{"compound": "Al2NP", "space_group": "R3m, no. 160", "method": "r2SCAN+rVV10", "computed band gap [eV]": 0.00}
{"compound": "Al4NAs3", "space_group": "I-42m", "method": "DFT-PBEsol", "mean electron mass [electron masses]": 0.17}
{"compound": "D022 NbPd3", "method": "DFT-r2SCAN", "energy of formation [eV per atom]": -0.45}
{"compound": "AgCu2Al", "space_group": "P-3m1, no. 164", "method": "PET-MAD-S 1.6 (machine-learned potential)", "elastic constant C44 [GPa]": 44.51, "Poisson's ratio (Hill average)": 0.314, "longitudinal speed of sound in a polycrystal [km/s]": 4.768, "transverse speed of sound in a polycrystal [km/s]": 2.484, "elastic Debye temperature [K]": 343.7}
{"compound": "rock-salt BaS", "space_group": "Fm-3m, no. 225", "method": "DFT-PBEsol", "Poisson's ratio (Hill average)": 0.260, "longitudinal speed of sound in a polycrystal [km/s]": 4.301, "transverse speed of sound in a polycrystal [km/s]": 2.449, "elastic Debye temperature [K]": 255.5}
{"compound": "MgBe", "space_group": "Pmma, no. 51", "method": "DFT-PBEsol", "remark": "doubtful: the cell and its end members may not have kept one structure", "energy of mixing from Be and Mg in the P63/mmc structure [meV/atom]": 339.0}
{"compound": "TaRuRhAl", "space_group": "P4mm", "method": "DFT-PBEsol", "lowest optical phonon at the zone centre (negative if imaginary) [cm⁻¹]": 128.1}
{"compound": "ordered Mg0.5Zn0.5Se", "space_group": "Cm, no. 8", "method": "PET-OMAD-S (machine-learned potential)", "volume [Å³ per atom]": 24.2}